Q: What does rev-vdW-DF2//r²SCAN+rVV10 give for the reaction S(g) → S(surface) on Ge(100) slab with S surface coverage of 6.3 atoms per square nanometre, built from the bare p(2×2) surface with buckled dimers (surface unit cell of 1.28 nm²) (remark: r2SCAN+rVV10 missed its lab check on metals; a rebuilt layer, which a real surface needn't reach)?
A: The average reaction energy from zero to this coverage is -4.17 eV.

Task: estimate the rev-vdW-DF2//r²SCAN+rVV10 result for the reaction 1/2 O2(g) → O(surface) on initially bare GaAs(110), after adsorbing 26.6 O per nm² (1.35 nm² cell) (remark: r2SCAN+rVV10 missed its lab check on metals; a rebuilt layer, which a real surface needn't reach).
Answer: average reaction energy from zero to this coverage -2.36 eV and mean ΔE_rxn from 17.7 nm⁻² up to this coverage -2.33 eV

Task: estimate the r²SCAN+rVV10 result for the reaction 1/2 O2(g) → O(surface) on initially bare Rh(111), after adsorbing 12.1 O per nm² (0.75 nm² cell) (remark: this method missed its lab check; a rebuilt layer, which a real surface needn't reach; r2SCAN+rVV10's magnetism here may be an artefact).
Answer: average reaction energy from zero to this coverage -1.76 eV and mean ΔE_rxn from 8.0 nm⁻² up to this coverage -1.28 eV

Task: estimate the HSE06//r²SCAN+rVV10 result for the reaction O(surface) + Br2(g) → 2 Br(surface) + 1/2 O2(g) on surface obtained from bare rutile GeO2(110) by removing 2.8 O per nm² and incorporating 2 Br for every O lost (surface unit cell of 1.07 nm²) (remark: not checked against measurements; sensitive to the slab's thickness).
Answer: average reaction energy from zero to this coverage 0.85 eV

Task: estimate the r²SCAN+rVV10 result for the reaction H2O(g) → O(surface) + H2(g) on initially clean Ir(111) after adsorption of 5.2 O atoms per nm² (surface unit cell of 0.76 nm²) (remark: this method missed its lab check).
Answer: average reaction energy from zero to this coverage 0.59 eV

Task: estimate the RPBE//r²SCAN+rVV10 result for the reaction HF(g) → HF(surface, split or whole) on GaN (10-10) slab, F-capped at every top Ga and H-capped at every top N, with 2.0 HF/nm² adsorbed (surface unit cell of 0.99 nm²) (remark: not checked against measurements).
Answer: average reaction energy from zero to this coverage -0.19 eV and mean ΔE_rxn from 1.0 nm⁻² up to this coverage -0.19 eV

Q: What does rev-vdW-DF2//r²SCAN+rVV10 give for the reaction O(surface) + Br2(g) → 2 Br(surface) + 1/2 O2(g) on initially bare amorphous Al2O3 slab with 2.7 O/nm² removed and 2 Br added in place of each (surface unit cell of 1.11 nm²) (remark: not checked against measurements; a rebuilt layer, which a real surface needn't reach; one patch of a glass that a learned potential made)?
A: The average reaction energy from zero to this coverage is 0.26 eV.

Q: What does rev-vdW-DF2//r²SCAN+rVV10 give for the reaction HF(g) → HF(surface, split or whole) on 4H-SiC(11-20) with 14.9 HF nm⁻² adsorbed on the initially clean surface (surface unit cell of 1.07 nm²) (remark: r2SCAN+rVV10 missed its lab check on metals; a rebuilt layer, which a real surface needn't reach)?
A: The average reaction energy from zero to this coverage is -2.57 eV and the mean ΔE_rxn from 11.2 nm⁻² up to this coverage is -1.52 eV.

Task: estimate the HSE06//r²SCAN+rVV10 result for the reaction HF(g) → F(surface) + 1/2 H2(g) on initially bare Si(111), with adatoms and rest atoms (2×2), after adsorbing 2.6 F per nm² (1.53 nm² cell) (remark: r2SCAN+rVV10 missed its lab check on metals; a rebuilt layer, which a real surface needn't reach).
Answer: average reaction energy from zero to this coverage -2.00 eV

Q: What does HSE06//r²SCAN+rVV10 give for the reaction H(surface) + 1/2 Cl2(g) → Cl(surface) + 1/2 H2(g) on diamond(111), with one H on each top C atom, after replacing 13.7 H per nm² by Cl (surface unit cell of 0.88 nm²) (remark: r2SCAN+rVV10 missed its lab check on metals; this coverage is unstable against its neighbours, or a lower structure was missed)?
A: The average reaction energy from zero to this coverage is 1.47 eV.

Q: What does r²SCAN+rVV10 give for the reaction HBr(g) → Br(surface) + 1/2 H2(g) on initially clean Ru(10-10) after adsorption of 2.2 Br atoms per nm² (surface unit cell of 0.92 nm²) (remark: this method missed its lab check; its electronic state is in doubt; r2SCAN+rVV10's magnetism here may be an artefact)?
A: The average reaction energy from zero to this coverage is -2.20 eV.

Q: What does RPBE//r²SCAN+rVV10 give for the reaction 1/2 O2(g) → O(surface) on (010) face of orthorhombic NiSi (Pnma, b shortest), initially bare, with oxygen adsorbed at an areal density of 0.9 atoms nm⁻² (surface unit cell of 1.13 nm²) (remark: not checked against measurements; a rebuilt layer, which a real surface needn't reach; the starting surface has a lower form)?
A: The average reaction energy from zero to this coverage is -3.00 eV.

Task: estimate the rev-vdW-DF2//r²SCAN+rVV10 result for the reaction HI(g) → I(surface) + 1/2 H2(g) on initially bare W(110), after adsorbing 3.5 I per nm² (0.85 nm² cell) (remark: r2SCAN+rVV10 missed its lab check).
Answer: average reaction energy from zero to this coverage -2.47 eV

Q: What does r²SCAN+rVV10 give for the reaction O(g) → O(surface) on initially clean Ta(110) after adsorption of 19.6 O atoms per nm² (surface unit cell of 0.92 nm²) (remark: this method missed its lab check; a rebuilt layer, which a real surface needn't reach)?
A: The average reaction energy from zero to this coverage is -7.72 eV.

Task: estimate the r²SCAN+rVV10 result for the reaction OH(surface) + HCl(g) → Cl(surface) + H2O(g) on reconstructed hydroxylated tetragonal SrTiO3(001), SrO-terminated, with OH bridging two Sr and lattice OH, after replacing 5.0 OH per nm² by Cl (surface unit cell of 1.21 nm²) (remark: not checked against measurements; a rebuilt layer, which a real surface needn't reach).
Answer: average reaction energy from zero to this coverage -0.78 eV and mean ΔE_rxn from 3.3 nm⁻² up to this coverage -0.41 eV

Task: estimate the HSE06//r²SCAN+rVV10 result for the reaction HCl(g) → HCl(surface, split or whole) on HCl/a-HfO2 at 1.7 HCl adsorbed per nm², with 6.7 OH per nm² before adsorption (surface unit cell of 1.20 nm²) (remark: not checked against measurements; a rebuilt layer, which a real surface needn't reach; one patch of a glass that a learned potential made).
Answer: average reaction energy from zero to this coverage -1.42 eV and mean ΔE_rxn from 0.8 nm⁻² up to this coverage -1.61 eV

Task: estimate the RPBE//r²SCAN+rVV10 result for the reaction 1/2 Br2(g) → Br(surface) on initially clean Nb(110) after adsorption of 4.3 Br atoms per nm² (surface unit cell of 0.92 nm²) (remark: r2SCAN+rVV10 missed its lab check).
Answer: average reaction energy from zero to this coverage -2.67 eV and mean ΔE_rxn from 3.3 nm⁻² up to this coverage -2.41 eV

Q: What does r²SCAN+rVV10 give for the reaction N(surface) + 3/2 Br2(g) → 3 Br(surface) + 1/2 N2(g) on β-Si3N4(10-10) after N → 3 Br substitution at 4.5 sites/nm² on the clean surface (surface unit cell of 1.32 nm²) (remark: not checked against measurements; a rebuilt layer, which a real surface needn't reach)?
A: The average reaction energy from zero to this coverage is -4.30 eV.

Q: What does RPBE//r²SCAN+rVV10 give for the reaction F(g) → F(surface) on initially clean Au(111) after adsorption of 10.3 F atoms per nm² (surface unit cell of 0.87 nm²) (remark: r2SCAN+rVV10 missed its lab check; a rebuilt layer, which a real surface needn't reach)?
A: The average reaction energy from zero to this coverage is -2.31 eV.

Q: What does RPBE//r²SCAN+rVV10 give for the reaction O(surface) + Br2(g) → 2 Br(surface) + 1/2 O2(g) on surface obtained from bare rutile SnO2(110) by removing 4.7 O per nm² and incorporating 2 Br for every O lost (surface unit cell of 1.29 nm²) (remark: not checked against measurements; sensitive to the slab's thickness)?
A: The average reaction energy from zero to this coverage is 0.97 eV.

Q: What does HSE06//r²SCAN+rVV10 give for the reaction O(surface) + F2(g) → 2 F(surface) + 1/2 O2(g) on fluorinated TiO2(anatase)(001), 4.7 terminal F per nm², with 3.1 O per nm² replaced by 2 F each (surface unit cell of 1.28 nm²) (remark: not checked against measurements; a rebuilt layer, which a real surface needn't reach)?
A: The average reaction energy from zero to this coverage is -4.34 eV.

Task: estimate the rev-vdW-DF2//r²SCAN+rVV10 result for the reaction N(surface) + 3 HF(g) → 3 F(surface) + NH3(g) on initially bare cubic TaN(100), after replacing 5.2 N per nm² by 3 F each (0.77 nm² cell) (remark: not checked against measurements; a rebuilt layer, which a real surface needn't reach; r2SCAN+rVV10's magnetism here may be an artefact; the slab may be too thin; the starting surface has a lower form).
Answer: average reaction energy from zero to this coverage -3.34 eV and mean ΔE_rxn from 2.6 nm⁻² up to this coverage -2.66 eV

Q: What does r²SCAN+rVV10 give for the reaction H2S(g) → S(surface) + H2(g) on rearranged form of bare C54-TiSi2(001), after adsorbing 15.3 S per nm² (surface unit cell of 1.57 nm²) (remark: not checked against measurements; a rebuilt layer, which a real surface needn't reach)?
A: The average reaction energy from zero to this coverage is -1.26 eV.

Q: What does r²SCAN+rVV10 give for the reaction O(surface) + Br2(g) → 2 Br(surface) + 1/2 O2(g) on Br-substituted hexagonal La2O3(0001), initially bare, with 5.8 O per nm² each swapped for 2 Br (surface unit cell of 1.20 nm²) (remark: not checked against measurements; a rebuilt layer, which a real surface needn't reach)?
A: The average reaction energy from zero to this coverage is -1.60 eV.

Task: estimate the RPBE//r²SCAN+rVV10 result for the reaction H(g) → H(surface) on initially clean Ag(111) after adsorption of 4.6 H atoms per nm² (surface unit cell of 0.86 nm²) (remark: r2SCAN+rVV10 missed its lab check).
Answer: average reaction energy from zero to this coverage -1.96 eV

Q: What does rev-vdW-DF2//r²SCAN+rVV10 give for the reaction HF(g) → HF(surface, split or whole) on HF-dosed hydroxylated m-ZrO2(001), 7.5 bridging OH/nm² before dosing and 1.9 HF/nm² adsorbed (surface unit cell of 1.07 nm²) (remark: not checked against measurements)?
A: The average reaction energy from zero to this coverage is -1.41 eV and the mean ΔE_rxn from 0.9 nm⁻² up to this coverage is -1.48 eV.

Task: estimate the rev-vdW-DF2//r²SCAN+rVV10 result for the reaction O(surface) + Cl2(g) → 2 Cl(surface) + 1/2 O2(g) on initially bare m-WO3(001) at an oxygen replacement density of 3.7 nm⁻², with 2 Cl taking the place of each O (surface unit cell of 1.08 nm²) (remark: not checked against measurements).
Answer: average reaction energy from zero to this coverage 0.10 eV

Task: estimate the r²SCAN+rVV10 result for the reaction 1/2 S2(g) → S(surface) on initially bare ZrN(100), after adsorbing 2.4 S per nm² (0.84 nm² cell) (remark: not checked against measurements).
Answer: average reaction energy from zero to this coverage -2.53 eV and mean ΔE_rxn from 1.2 nm⁻² up to this coverage -2.40 eV

Q: What does (RPA+rSE)@PBEsol//r²SCAN+rVV10 give for the reaction HCl(g) → HCl(surface, split or whole) on initially bare (111)-oriented Cu2O after a surface uptake of 7.3 × 10¹⁴ HCl/cm² (surface unit cell of 1.24 nm²) (remark: not checked against measurements; a rebuilt layer, which a real surface needn't reach)?
A: The average reaction energy from zero to this coverage is -1.56 eV.

Task: estimate the r²SCAN+rVV10 result for the reaction HCl(g) → HCl(surface, split or whole) on hydroxylated MgO(111), with 13.1 bridging OH per nm², after adsorbing 2.2 HCl per nm² (0.92 nm² cell) (remark: not checked against measurements).
Answer: average reaction energy from zero to this coverage -0.91 eV and mean ΔE_rxn from 1.1 nm⁻² up to this coverage -0.73 eV